Calculated properties

| Formula | Symmetry | Functional | Remark | Formation energy [eV per atom] | experiment |
|---|---|---|---|---|---|
| Ba1 Rh2 Sn1 | P6₃/mmc, no. 194 | MACE-MPA-0 (machine-learned potential) | - | -0.45 | - |
| Y2Ir6Al3B | P-6m2 | MACE-MPA-0 (machine-learned potential) | - | -0.72 | - |
| ordered NbTe₁.₂₅S₀.₇₅ | Cm, no. 8 | rVV10 | - | -0.67 | - |
| As1 Se1 Sn1 | Pnna, no. 52 | r2SCAN+rVV10 | - | -0.24 | - |
| Au3 Cu1 In2 | P3m1, no. 156 | HSE06 | doubtful: it includes the strain energy of another functional's geometry | -0.01 | - |
| Mg2InN | R-3m | RPA@r2SCAN | - | -0.55 | - |
| Al1 F6 K3 | R3̄, no. 148 | SOGGA | - | -3.13 | Al1 F6 K3 (I41/a): formation enthalpy -3358.1 kJ/mol |
| Ge1 Hf2 Ti1 | Cmcm, no. 63 | WC | doubtful: it includes the strain energy of another functional's geometry | -0.34 | - |
| Ba2 F2 O2 Pt1 | I4/mmm, no. 139 | PBEsol | - | -2.49 | - |
| Ba4 Pd1 | Pm3̄m, no. 221 | MACE-MPA-0 (machine-learned potential) | - | -0.24 | - |
| In1 La4 Li2 Rh1 | R3̄m, no. 166 | MACE-MPA-0 (machine-learned potential) | - | -0.32 | - |
| Ba1 La1 Ni1 O6 P1 | Cm, no. 8 | PBEsol | - | -2.39 | - |
| FePtBi6 | C2/m | PET-OMat-S (machine-learned potential) | - | 0.06 | - |
| Ni3 Ru1 Si5 V3 | R3m, no. 160 | PBEsol | - | -0.27 | - |
| Ca2 Cl1 Cr1 O3 | P4/nmm, no. 129 | LDA | - | -2.77 | - |
| C5 Si3 Ta1 W1 | P3m1, no. 156 | r²SCAN | - | -0.04 | - |
| BaRhO6Br | P312 | vdW-DF | - | -0.93 | - |
| Ca2 Ru2 Zn1 | Immm, no. 71 | MACE-MPA-0 (machine-learned potential) | - | -0.07 | - |
| Pt4 Ru1 Ta1 | F4̄3m, no. 216 | PBEsol | - | 0.01 | - |
| In1 K1 Se2 | I4̄2d, no. 122 | r²SCAN | - | -1.07 | - |
| Al4NP2As | Pmm2 | r²SCAN | - | -0.71 | - |
| TiAsO4F | C2/m | r²SCAN | - | -2.40 | - |
| C2 In1 Mg1 Ta4 | P6̄m2, no. 187 | PBEsol | - | -0.40 | - |
| Ba1 S3 Ti1 | Pm3̄m, no. 221 | PBEsol | - | -1.73 | - |
| ordered Sr₀.₅Ca₀.₅Sn₂O₅ | P1, no. 1 | HSE06 | - | -2.03 | - |
| Al5 Ni3 Ti1 | Imm2, no. 44 | PBEsol | - | -0.38 | - |
| D022 TiAl3 | I4/mmm | mBEEF | - | -0.42 | formation enthalpy -146.44 kJ/mol (298 K) |
| ordered Mg₀.₂₅Hg₀.₅Zn₀.₂₅Te | I4̄, no. 82 | r²SCAN | - | -0.51 | - |
| V3Al | Cmcm | PET-OMAD-S (machine-learned potential) | - | -0.13 | - |
| Nb7 Ru1 | I4/mmm, no. 139 | HSE06 | - | -0.18 | - |
| B4 Ta3 Ti1 | Pmm2, no. 25 | vdW-DF3-opt2 | - | -0.85 | - |
| CsRbBa2P2 | P-4m2 | r²SCAN | - | -0.76 | - |